Relaxed structures from a DFT study of one Pt atom on free-standing monolayer 1H-MoS2 with two S vacancies, one in each face and as close as they can be, at 4% biaxial tension

They can include metastable forms and reference structures, such as a clean host or a free molecule. Learned potentials proposed many of the starting structures, and made any amorphous part.

A slab (Mo27PtS52), relaxed in r2SCAN+rVV10:
80
Lattice="14.8468 8.5718 0 -14.8468 8.5718 0 0 0 17" pbc="T T F"
S -1.73 2.947 6.949
S 1.728 2.947 6.949
S -11.432 8.595 6.949
S 11.43 8.594 6.949
S -1.69 14.174 6.949
S 1.687 14.173 6.95
S -5.005 2.889 6.993
S 5.003 2.889 6.993
S -9.919 5.726 7.001
S -6.62 5.728 6.975
S -0.001 5.691 7
S 6.618 5.728 6.975
S 9.917 5.726 7.001
S -3.334 5.77 6.967
S 3.332 5.769 6.967
S -1.652 8.548 6.975
S 1.65 8.548 6.975
S -8.186 8.573 6.967
S -4.95 8.572 6.971
S 4.948 8.571 6.971
S 8.184 8.573 6.967
S -6.578 11.44 6.975
S -3.33 11.373 6.967
S -0.001 11.365 6.993
S 3.329 11.372 6.967
S 6.576 11.44 6.975
Pt -0.001 -0.001 8.508
Mo -2.036 1.174 8.502
Mo 2.034 1.175 8.501
Mo -6.64 3.833 8.499
Mo -0.001 3.773 8.5
Mo 6.638 3.833 8.499
Mo -3.358 3.905 8.499
Mo 3.355 3.904 8.499
Mo -11.58 6.685 8.5
Mo -8.241 6.682 8.499
Mo -4.972 6.688 8.499
Mo -1.668 6.666 8.499
Mo 1.666 6.666 8.499
Mo 4.97 6.688 8.499
Mo 8.239 6.682 8.499
Mo 11.577 6.685 8.5
Mo -9.789 9.526 8.499
Mo -6.571 9.533 8.499
Mo -3.308 9.495 8.499
Mo -0.001 9.477 8.499
Mo 3.306 9.494 8.499
Mo 6.569 9.532 8.499
Mo 9.787 9.526 8.499
Mo -1.704 12.285 8.499
Mo 1.702 12.284 8.499
Mo -4.941 12.366 8.499
Mo 4.939 12.366 8.499
Mo -0.001 14.793 8.503
S -5.006 2.889 10.005
S 5.004 2.889 10.005
S -9.918 5.726 9.998
S -6.62 5.728 10.023
S -0.001 5.692 9.997
S 6.618 5.728 10.023
S 9.916 5.726 9.997
S -3.334 5.77 10.031
S 3.332 5.769 10.031
S -1.652 8.548 10.022
S 1.65 8.548 10.022
S -8.185 8.573 10.031
S -4.95 8.572 10.026
S 4.948 8.571 10.026
S 8.183 8.573 10.031
S -6.578 11.44 10.023
S -3.331 11.373 10.031
S -0.001 11.364 10.005
S 3.33 11.372 10.031
S 6.576 11.439 10.022
S -1.731 2.949 10.051
S 1.729 2.948 10.051
S -11.43 8.596 10.051
S 11.428 8.594 10.051
S -1.691 14.172 10.051
S 1.688 14.171 10.051

A slab (Mo27PtS52), relaxed in r2SCAN+rVV10:
80
Lattice="14.8468 8.5718 0 -14.8468 8.5718 0 0 0 17" pbc="T T F"
S -1.626 2.795 6.848
S 1.624 2.795 6.848
S -4.949 2.857 6.838
S 4.947 2.857 6.838
S -6.608 5.718 6.836
S -3.296 5.703 6.837
S 3.294 5.703 6.837
S 6.606 5.718 6.836
S -11.615 8.581 6.848
S -8.262 8.574 6.837
S -4.95 8.572 6.834
S -1.65 8.562 6.836
S 1.647 8.562 6.836
S 4.948 8.572 6.835
S 8.259 8.574 6.837
S 11.613 8.581 6.848
S -6.592 11.435 6.836
S -3.293 11.438 6.837
S -0.001 11.43 6.838
S 3.29 11.438 6.837
S 6.59 11.435 6.836
S -1.609 14.339 6.848
S 1.607 14.339 6.848
S -9.931 5.733 6.851
S -0.001 5.677 6.851
S 9.929 5.733 6.851
Mo -1.644 0.948 8.384
Mo 1.641 0.948 8.384
Mo -6.605 3.812 8.353
Mo -3.299 3.798 8.358
Mo -0.001 3.76 8.376
Mo 3.296 3.798 8.358
Mo 6.603 3.812 8.353
Mo -11.592 6.692 8.376
Mo -8.261 6.673 8.356
Mo -4.95 6.664 8.352
Mo -1.651 6.654 8.356
Mo 1.648 6.654 8.356
Mo 4.948 6.664 8.352
Mo 8.258 6.673 8.356
Mo 11.59 6.692 8.376
Mo -9.91 9.528 8.357
Mo -6.602 9.526 8.352
Mo -3.298 9.526 8.352
Mo -0.001 9.518 8.353
Mo 3.296 9.526 8.352
Mo 6.6 9.526 8.352
Mo 9.908 9.528 8.358
Mo -4.939 12.388 8.356
Mo -1.642 12.389 8.357
Mo 1.64 12.389 8.357
Mo 4.937 12.388 8.356
Mo -0.001 15.246 8.384
S -1.653 2.811 9.893
S 1.651 2.811 9.893
S -4.955 2.86 9.87
S 4.953 2.86 9.87
S -9.916 5.724 9.874
S -6.605 5.718 9.87
S -3.302 5.707 9.872
S -0.001 5.695 9.874
S 3.3 5.707 9.872
S 6.603 5.718 9.87
S 9.914 5.724 9.874
S -11.587 8.597 9.893
S -8.255 8.577 9.872
S -4.95 8.572 9.867
S -1.651 8.565 9.87
S 1.649 8.565 9.87
S 4.948 8.572 9.867
S 8.253 8.577 9.872
S 11.585 8.597 9.893
S -6.594 11.432 9.87
S -3.293 11.431 9.872
S -0.001 11.423 9.87
S 3.291 11.431 9.872
S 6.591 11.432 9.87
S -1.61 14.307 9.893
S 1.608 14.307 9.893
Pt -0.001 -0.001 10.166

A slab (Mo27PtS52), relaxed in r2SCAN+rVV10:
80
Lattice="14.8468 8.5718 0 -14.8468 8.5718 0 0 0 17" pbc="T T F"
S 1.73 2.998 6.936
S -1.733 14.145 6.936
S -4.993 2.882 7
S -1.723 2.924 6.963
S 4.992 2.893 6.996
S -9.884 5.706 6.994
S -6.61 5.718 6.983
S -3.33 5.75 6.978
S -0.003 5.72 6.994
S 6.612 5.73 6.982
S 9.89 5.713 6.994
S 3.336 5.787 6.972
S -11.437 8.581 6.967
S -8.197 8.572 6.975
S -4.958 8.56 6.978
S -1.658 8.551 6.982
S 1.65 8.563 6.981
S 4.954 8.584 6.978
S 8.202 8.579 6.978
S 11.452 8.601 6.963
S -6.592 11.432 6.981
S -3.345 11.36 6.972
S -0.01 11.372 6.996
S 3.324 11.383 6.975
S 6.589 11.435 6.983
S 1.696 14.185 6.967
Pt -14.793 8.539 7.946
Mo -1.959 1.13 8.513
Mo 2 1.237 8.488
Mo -6.628 3.826 8.511
Mo 0.003 3.81 8.488
Mo 6.628 3.832 8.505
Mo -3.347 3.881 8.512
Mo 3.349 3.925 8.504
Mo -11.529 6.655 8.493
Mo -8.233 6.674 8.505
Mo -4.968 6.676 8.507
Mo -1.668 6.669 8.504
Mo 1.666 6.681 8.503
Mo 4.971 6.7 8.505
Mo 8.237 6.68 8.504
Mo -9.807 9.527 8.501
Mo -6.58 9.526 8.505
Mo -3.318 9.487 8.505
Mo -0.006 9.486 8.505
Mo 3.307 9.506 8.504
Mo 6.58 9.535 8.507
Mo 9.812 9.528 8.512
Mo -1.725 12.279 8.504
Mo 1.692 12.3 8.501
Mo -4.954 12.359 8.503
Mo 4.95 12.364 8.505
Mo -0.072 14.792 8.488
Mo -3.299 15.234 8.488
S -4.992 2.881 10.018
S -1.698 2.931 10.045
S 4.988 2.89 10.008
S -9.894 5.711 10.007
S -6.612 5.722 10.032
S -0.002 5.708 10.002
S 6.613 5.73 10.028
S 9.902 5.718 10.002
S -3.326 5.756 10.036
S 3.331 5.787 10.036
S -11.454 8.574 10.026
S -8.201 8.573 10.033
S -4.958 8.562 10.033
S -1.656 8.55 10.028
S 1.649 8.561 10.027
S 4.952 8.583 10.033
S 8.199 8.572 10.036
S 11.459 8.575 10.045
S -6.591 11.434 10.027
S -3.347 11.364 10.036
S -0.009 11.378 10.008
S 3.321 11.386 10.033
S 6.584 11.436 10.032
S 1.694 14.202 10.026
S 1.714 2.983 10.064
S -1.727 14.167 10.064
